Formula  Space group  Case  Theory  Surface energy [J/m²]
orthorhombic Mg₃MoN₄  Pmn2₁, No. 31  (110) surface  r²SCAN+rVV10  1.44
Sr16Rh8Ta7NbO48  I4/m  (110) surface  r²SCAN  1.41